Sb2Se3 (space group P21/c) by r²SCAN+rVV10 => net spin moment 0.00 Bohr magnetons per atom